{"compound": "ferroelectric orthorhombic hafnia", "method": "PET-OMat-S+D3(BJ) (machine-learned potential)", "energy difference ΔE with respect to the fluorite structure [meV atom⁻¹]": -52.22}
{"compound": "anatase-type ZrO2", "space_group": "I41/amd", "method": "WC", "remark": "doubtful: it includes the strain energy of another functional's geometry", "energy difference ΔE with respect to the fluorite structure [meV atom⁻¹]": 7.54}